DFT results

With r²SCAN, we obtain for Fe8Co15B6 (Fm-3m) a formation energy of -0.10 eV/atom.
With r²SCAN, we obtain for orthorhombic TcPd<sub>9</sub>As (Pmmm) a formation energy of -0.12 eV/atom.
Calculations on tetragonal ordered Ba<sub>0.2</sub>Sr<sub>0.8</sub>O (I4/m) with r²SCAN yield a formation energy of -2.91 eV/atom.
With r²SCAN, we obtain for rhombohedral IrB<sub>3</sub>S<sub>3</sub> (R3m) a formation energy of -0.35 eV/atom.
With r²SCAN, we obtain for trigonal NaBaSrPt (P3m1) a formation energy of -0.49 eV/atom.
With PBE, we obtain for KPt (Cmcm) a formation energy of -0.04 eV/atom.
With PBE, we obtain for cubic La<sub>3</sub>Ac (Pm-3m) a formation energy of 0.01 eV/atom.
With r²SCAN+rVV10, we obtain for Ir2TlP2 (I4/mmm) a formation energy of -0.40 eV/atom.
With r²SCAN+D4, we obtain for tetragonal ThNAt (P4/nmm) a formation energy of -1.94 eV/atom.
Calculations on trigonal Y<sub>2</sub>CuO<sub>2</sub>Cl<sub>3</sub> (P3m1) with r²SCAN+rVV10 yield a formation energy of -2.75 eV/atom.
Calculations on cubic Ca<sub>2</sub>OsH<sub>6</sub> (Fm-3m) with r²SCAN yield a formation energy of -0.71 eV/atom.
Calculations on orthorhombic Ir3ZnB2 (Pmmm) with r²SCAN yield a formation energy of -0.25 eV/atom.
With r²SCAN+U, we obtain for monoclinic cupric dichromate (C2/c) a formation energy of -1.41 eV/atom.
With r²SCAN+rVV10, we obtain for monoclinic LaNCl (C2/m) a formation energy of -2.04 eV/atom.
With r²SCAN, we obtain for LaLuAl2O6 (R3) a formation energy of -3.56 eV/atom.
Calculations on NpAu2Cd2 (C2/m) with r²SCAN yield a formation energy of -0.39 eV/atom.